kesterite-type CZSiS / DFT (PBEsol) / elastic constant C33: 121.6 GPa / elastic constant C44: 50.60 GPa / Poisson's ratio (Hill average): 0.318 / longitudinal speed of sound in a polycrystal: 5.842 km/s / transverse speed of sound in a polycrystal: 3.021 km/s / elastic Debye temperature: 387.1 K